Simulation summary

KTaN2 (space group I-42d, #122) was studied in r2SCAN meta-GGA, where its reciprocal of the direction-averaged inverse hole effective mass equals 0.968 m₀.